First-principles data

With PW91, we obtain for a (010) slab of Co2W2BP [Pmn2_1] (11.7 Å slab) a density of states within about 0.2 eV of the Fermi level of 0.841 states/eV per atom.